DFT results

[PBEsol] F/Si(111) at +1% strain: grafting energy = -0.801 eV per site
[PBEsol] Si-polar 3C-SiC(111) surface with 2/3 ML of F and 1/3 ML of H at a strain of −1.5%: grafting energy = -0.759 eV per site
[LDA] Si(111) terminated with 2/3 CH3 and 1/3 Cl under −3% strain: grafting energy = -0.131 eV per site